DFT results

With PBE0-D3(BJ) on r2SCAN+rVV10 geometries, we obtain for the reaction Si-O + HCl → Si-Cl + H-O of one molecule with one Si-O bond in amorphous SiOₓ with x = 1.75 (modelled as Si40O70) (at one 1.62 Å bond picked as typical, with the attacked Si bonded to 3 O and 1 Si, and the leaving O to 2 Si at an angle of 156° to the bond) (remark: the glass is a bond-switching model) a calculated gamma-point energy gap of the simulation cell before exposure to the molecule of 6.54 eV, a calculated zone-centre energy gap of the cell before the neighbouring molecule reacts of 6.63 eV, a calculated band gap E_g at Γ for the transition structure of 6.23 eV and a calculated E_g(Γ) of the product cell of 6.49 eV.
With PBE0-D3(BJ) on r2SCAN+rVV10 geometries, we obtain for the reaction Si-O + H2S → Si-SH + H-O of one molecule with one Si-O bond in methylated silica glass (SiCOH) with equal numbers of methyl groups and Si atoms (simulation cell Si₂₂C₂₂O₃₃H₆₆) (at one 1.61 Å bond picked as typical, with the attacked Si bonded to 3 O and 1 C, and the leaving O to 2 Si at an angle of 149° to the bond) (remark: the glass is a bond-switching model; a higher saddle may lie on the way) a calculated band gap E_g at Γ for the transition structure of 6.54 eV.
Calculations on the reaction Si-H + HBr → Si-Br + H2 of one molecule with one Si-H bond in amorphous Si₅₂N₅₆H₁₆ (a model of Si-rich SiN:H at 13 at.% H concentration) (at one 1.48 Å bond picked as typical, with the attacked Si bonded to 1 H, 2 N and 1 Si, and the leaving H to 1 Si) with PBE0-D3(BJ) on r2SCAN+rVV10 geometries (remark: the glass is a bond-switching model; the highest of 3 saddles; a higher saddle may lie on the way) yield a calculated band gap E_g at Γ for the transition structure of 4.22 eV.
With PBE0-D3(BJ) on r2SCAN+rVV10 geometries, we obtain for the reaction Si-H + CH3OH → Si-OCH3 + H2 of one molecule with one Si-H bond in a-Si:H supercell of composition H₁₂Si₁₀₈ (hydrogen atomic fraction 10%) (at one 1.49 Å bond picked for a low product, with the attacked Si bonded to 1 H and 3 Si, and the leaving H to 1 Si) (remark: a learned potential made the glass) a calculated gamma-point energy gap of the simulation cell before exposure to the molecule of 2.23 eV, a calculated zone-centre energy gap of the cell before the neighbouring molecule reacts of 2.23 eV, a calculated band gap E_g at Γ for the transition structure of 2.23 eV and a calculated E_g(Γ) of the product cell of 2.22 eV.
Calculations on the reaction B-N + CH3OH → B-OCH3 + H-N of one molecule with one B-N bond in amorphous SiBCN with 8% H (modelled as Si28B24N54C8H10) (at one 1.47 Å bond picked for a low product, with the attacked B bonded to 3 N, and the leaving N to 3 B at angles of 96° and 118° to the bond) with PBE0-D3(BJ) on r2SCAN+rVV10 geometries (remark: the glass is a bond-switching model; this glass's gap and easiest reactions may be those of defects; the molecule splits at another bond first; the attacked bond doesn't fully break) yield a calculated E_g(Γ) of the product cell of 4.08 eV.